reduced-density amorphous InGaZnO4 (ρ = 5.24 g cm⁻³), O atom (bonded to 2 In, 1 Ga and 1 Zn; 3.81 Å from the defect) at an O vacancy (charge +2; the missing O was bonded to 2 In and 2 Zn; nearest metals In at 2.4 Å, Zn at 2.4 Å, Zn at 2.5 Å, In at 2.7 Å and Ga at 3.4 Å)
functional: DFT (r2SCAN)
remark: such values missed their lab check; a learned potential made the glass
quadrupole coupling C_Q of ¹⁷O: -2.39 MHz
field-gradient asymmetry η: 0.67

amorphous form of Ga2O3, O atom (bonded to 3 Ga; 2.62 Å from the defect) at an O vacancy (charge +2; the missing O was bonded to 3 Ga; nearest metals Ga at 1.9 Å, Ga at 2.1 Å, Ga at 2.3 Å, Ga at 3.0 Å and Ga at 3.1 Å)
functional: HSE06 on r2SCAN geometries
remark: such values missed their lab check; a learned potential made the glass; includes a lasting rearrangement of the glass
quadrupole coupling C_Q of ¹⁷O: 5.95 MHz

amorphous InGaZnO_x (In/Ga/Zn molar ratio 2/2/1), O atom (bonded to 3 In and 1 Zn at 2.10 to 2.19 Å), quenched, defect-free, sample ID 8
functional: LAK on r2SCAN geometries
remark: such values missed their lab check; a learned potential made the glass
quadrupole coupling C_Q of ¹⁷O: 1.33 MHz

amorphous InGaZnO_x (In/Ga/Zn molar ratio 1/1/2), O atom (bonded to 2 In and 1 Ga at 1.90 to 2.09 Å), quenched, defect-free, sample ID 4
functional: LAK on r2SCAN geometries
remark: such values missed their lab check; a learned potential made the glass
quadrupole coupling C_Q of ¹⁷O: 4.76 MHz

amorphous InGaZnO_x (In/Ga/Zn molar ratio 2/3/1), O atom (bonded to 3 Ga; 3.73 Å from the defect) at an O vacancy (charge +2; the missing O was bonded to 1 In and 2 Ga; nearest metals Ga at 2.2 Å, In at 2.3 Å, Ga at 2.4 Å, Ga at 3.4 Å and Zn at 3.5 Å)
functional: HSE06 on r2SCAN geometries
remark: such values missed their lab check; a learned potential made the glass
quadrupole coupling C_Q of ¹⁷O: 5.10 MHz

amorphous In-Ga-Zn oxide (In:Ga:Zn = 3:1:2), O atom (bonded to 1 In, 1 Ga and 1 Zn; 3.33 Å from the defect) at interstitial H (charge -1; as H on metal; nearest metals Zn at 1.7 Å, In at 2.0 Å, Ga at 2.9 Å, Zn at 2.9 Å and Zn at 3.2 Å)
functional: DFT (r2SCAN)
remark: such values missed their lab check; a learned potential made the glass; usually not the lowest form at this charge
quadrupole coupling C_Q of ¹⁷O: 5.38 MHz
field-gradient asymmetry η: 0.59

amorphous oxide of In and Zn in the atomic ratio 1:1, O atom (bonded to 3 In and 1 Zn; to 2 In and 1 Zn without the defect; 3.01 Å from the defect) at an O vacancy holding one H (charge +1; as H on metal; the missing O was bonded to 2 In and 1 Zn; nearest metals In at 2.0 Å, Zn at 2.1 Å, In at 2.2 Å, In at 3.1 Å and Zn at 3.7 Å)
functional: HSE06 on r2SCAN geometries
remark: such values missed their lab check; a learned potential made the glass
quadrupole coupling C_Q of ¹⁷O: 1.47 MHz

amorphous oxide of In and Ga in the atomic ratio 3:1, O atom (bonded to 3 In; 2.58 Å from the defect) at interstitial H (charge -1; as H on metal; nearest metals In at 1.8 Å, In at 2.2 Å, In at 2.5 Å, In at 3.0 Å and In at 3.1 Å)
functional: HSE06 on r2SCAN geometries
remark: such values missed their lab check; a learned potential made the glass; usually not the lowest form at this charge
quadrupole coupling C_Q of ¹⁷O: 4.86 MHz

amorphous In-Ga oxide (In:Ga = 1:2), O atom (bonded to 2 In and 2 Ga; 3.42 Å from the defect) at an O vacancy holding one H (charge -1; as H on metal; the missing O was bonded to 4 In; nearest metals In at 2.0 Å, In at 2.1 Å, In at 2.2 Å, In at 2.8 Å and Ga at 3.3 Å)
functional: HSE06 on r2SCAN geometries
remark: such values missed their lab check; a learned potential made the glass; metals trap two of the electrons, and in HSE06 such forms are almost never as stable as charge +1
quadrupole coupling C_Q of ¹⁷O: 3.32 MHz

amorphous InGaZnO_x (In/Ga/Zn molar ratio 5/1/3), O atom (bonded to 3 In and 1 Zn; 3.29 Å from the defect) at an O vacancy (charge +2; the missing O was bonded to 3 In and 1 Zn; nearest metals In at 2.3 Å, In at 2.7 Å, Zn at 2.7 Å, In at 2.8 Å and In at 3.4 Å)
functional: DFT (r2SCAN)
remark: such values missed their lab check; a learned potential made the glass; includes a lasting rearrangement of the glass
quadrupole coupling C_Q of ¹⁷O: -1.67 MHz
field-gradient asymmetry η: 0.54

amorphous oxide of In and Zn in the atomic ratio 1:3, O atom (bonded to 2 In and 2 Zn; 3.41 Å from the defect) at an O vacancy (charge +2; the missing O was bonded to 3 In and 1 Zn; nearest metals In at 2.0 Å, In at 2.2 Å, In at 2.6 Å, Zn at 2.8 Å and Zn at 2.9 Å)
functional: LAK on r2SCAN geometries
remark: such values missed their lab check; a learned potential made the glass; includes a lasting rearrangement of the glass
quadrupole coupling C_Q of ¹⁷O: 3.31 MHz

amorphous InGaZnO_x (In/Ga/Zn molar ratio 5/1/6), O atom (bonded to 2 In, 1 Ga and 1 Zn; 3.80 Å from the defect) at interstitial H (charge -1; as H on metal; nearest metals In at 2.1 Å, In at 2.2 Å, In at 2.2 Å, In at 2.9 Å and Zn at 2.9 Å)
functional: DFT (r2SCAN)
remark: such values missed their lab check; a learned potential made the glass; usually not the lowest form at this charge
quadrupole coupling C_Q of ¹⁷O: 1.10 MHz
field-gradient asymmetry η: 0.15

amorphous oxide of In and Ga in the atomic ratio 1:5, O atom (bonded to 3 Ga; 3.22 Å from the defect) at an O vacancy holding one H (charge -1; as H on metal; the missing O was bonded to 1 In and 3 Ga; nearest metals Ga at 1.5 Å, Ga at 2.1 Å, Ga at 2.1 Å, In at 2.3 Å and In at 3.5 Å)
functional: HSE06 on r2SCAN geometries
remark: such values missed their lab check; a learned potential made the glass; metals trap two of the electrons, and in HSE06 such forms are almost never as stable as charge +1
quadrupole coupling C_Q of ¹⁷O: 5.62 MHz

amorphous InGaZnO_x (In/Ga/Zn molar ratio 1/2/1), O atom (bonded to 1 In, 2 Ga and 1 Zn at 1.91 to 2.28 Å), quenched, defect-free, sample ID 1
functional: LAK on r2SCAN geometries
remark: such values missed their lab check; a learned potential made the glass
quadrupole coupling C_Q of ¹⁷O: 2.07 MHz

amorphous InGaZnO_x (In/Ga/Zn molar ratio 3/2/1), O atom (bonded to 3 In and 1 Zn; 2.73 Å from the defect) at interstitial H (charge -1; as H on metal; nearest metals Zn at 1.8 Å, In at 1.9 Å, Ga at 2.9 Å, Zn at 3.1 Å and In at 3.1 Å)
functional: LAK on r2SCAN geometries
remark: such values missed their lab check; a learned potential made the glass; usually not the lowest form at this charge
quadrupole coupling C_Q of ¹⁷O: 3.32 MHz

amorphous InGaZnO_x (In/Ga/Zn molar ratio 1/1/4), O atom (bonded to 1 Ga and 3 Zn; 3.94 Å from the defect) at interstitial H (charge -1; as H on metal; nearest metals Zn at 1.6 Å, Zn at 1.9 Å, Zn at 2.6 Å, Zn at 2.8 Å and Zn at 2.9 Å)
functional: HSE06 on r2SCAN geometries
remark: such values missed their lab check; a learned potential made the glass; usually not the lowest form at this charge; includes a lasting rearrangement of the glass
quadrupole coupling C_Q of ¹⁷O: 2.48 MHz